Simulation summary

| Crystal | Space group | Functional | Formation energy per atom [eV/atom] |
|---|---|---|---|
| MgHg4S5 | #119 | r2SCAN+rVV10 | -0.48 |
| Pb8ZrTi15O48 | #8 | B3LYP | -2.50 |
| Zn2TaN3 | #36 | r²SCAN | -0.69 |
| Np3Si5 | #189 | r²SCAN | -0.55 |
| Ti2VO4 | #12 | HSE | -2.90 |
| Co2Sn3 | #15 | r²SCAN | 0.14 |
| Ag16RhSn7Te8S16 | P1 | r2SCAN+rVV10 | -0.21 |
| γ-Nb4N3 | I4/mmm | GGA-PBEsol | -1.17 |